formula  system  method  remark  result
product complex for the gas-phase ligand-exchange reaction TaH₃F₂ + SiH₄ → TaH₄F + SiH₃F  singlet spin state  PW6B95-D3(BJ)//ωB97X-D3(BJ)  not checked against measurements  enthalpy minus the summed enthalpies of the isolated reactants, all at 298 K 28.3 kJ mol⁻¹
reaction Mo(N(CH3)2)4* → Mo(N(CH3)2)3* + N(CH3)2* on Mo(321) precovered with 5.4 CH3 per nm²  slab area 1.67 × 10⁻¹⁴ cm² per cell  optB88-vdW//rev-vdW-DF2  the same calculation in rev-vdW-DF2 missed its lab check on clean surfaces' barriers; the layer rearranges into a higher form than its reference, and a lower one may exist; the search may have missed a lower arrangement of the layer  ETS − EIS, with the adsorbed reactant as initial state 0.10 eV; transition-state energy referenced to the vapor-phase reactant -2.13 eV